Simulation summary

Calculations on ZnMoN2 in P63/mmc, #194 with PBEsol yield an εs of 33. With PBEsol, we obtain for MgO in P42/mnm, #136 an εs of 6. Measurements on MgO (phase not stated) find a static permittivity of 9.65 (298 K, 10^2 to 10^8 Hz).